Computed values

| Crystal | Space group | Theory | Result |
|---|---|---|---|
| CaScRh₄ | F-43m, no. 216 | DFT (r2SCAN) | absorption cross section per unit volume of a small sphere in water from 400 to 700 nm 12 μm²/μm³; absorption cross section per unit volume of a small sphere in water from 700 to 1350 nm 2.6 μm²/μm³ |
| Hg₂SiTe₄ | I-42m, no. 121 | r²SCAN+rVV10 | calculated minimum vertical band gap in the presence of SOC 0.81 eV |
| Ba₃Rh₂MoO₉ | P6₃/mmc, no. 194 | DFT (r2SCAN) | nearest-neighbour Mo–O distance 1.92 Å; nearest-neighbour Rh–O distance 2.02 Å; nearest-neighbour Ba–O distance 2.83 Å |
| CrSi₄P₄ | P1, no. 1 | DFT (r2SCAN) | number of electrons in occupied 3d states per Cr atom 5.2; centroid of the occupied Cr 3d PDOS (EF = 0) -2.52 eV; number of electrons in occupied 3p states per Si atom 2.5; number of electrons in occupied 3p states per P atom 3.6; centroid of the occupied P 3p PDOS (EF = 0) -4.94 eV |
| Y2Au2Bi | P4/mbm | r²SCAN+rVV10 | free-carrier plasma energy without interband screening 4.13 eV; minimum unscreened plasma energy over polarizations 3.14 eV; lowest plasmon energy 13.50 eV; plasmonic figure of merit −ε′/ε″ at 633 nm 0.31; opaque-surface solar absorptance α_sol 38 %; daylight transmission at 10 nm thickness 25 % |
| SrPb₂MnCl₈ | P2/m, no. 10 | hybrid DFT (HSE06) | calculated bandgap energy 4.47 eV |
| Rb3Zn2PdF9 | P-3m1 | DFT (r2SCAN) | heat of formation -2.58 eV atom⁻¹ |
| AgAuGa | P-6m2, no. 187 | DFT (r2SCAN) | CIELAB lightness L* 88; a* 0.00; CIELAB b* (+ yellow, − blue) 1; C*ab 1 |
| Ca₂CrTiO₆ | P2₁/c, no. 14 | r²SCAN+U | electron density-of-states effective mass 9.4 m_e; effective density of states in the conduction band at 300 K 7.2e+20 per cm³; splitting between the lowest CB and the next like-spin CB 0.00 eV; spin splitting between the conduction band edges 1.16 eV; hole effective mass mp* 4.7 m_e; hole DOS effective mass 6.8 m_e |
| CaHf2ZrN4 | Imma | DFT (r2SCAN) | free-carrier plasma energy without interband screening 5.73 eV; minimum unscreened plasma energy over polarizations 5.47 eV; lowest plasmon energy 2.43 eV; transparency window width above the plasmon energy 0.43 eV; plasmonic figure of merit −ε′/ε″ at 633 nm 1.4; opaque-surface solar absorptance α_sol 35 % |
| Ti₂NbMo₃ | Cmmm, no. 65 | DFT (r2SCAN) | resistivity–mean free path product along the worst axis 7.31 ×10⁻¹⁶ Ω m² |
| MgCo₂Ga | P4/mmm, no. 123 | DFT (r2SCAN) | absorption cross section per unit volume of a small sphere in water from 400 to 700 nm 17 μm²/μm³; absorption cross section per unit volume of a small sphere in water from 700 to 1350 nm 4.9 μm²/μm³ |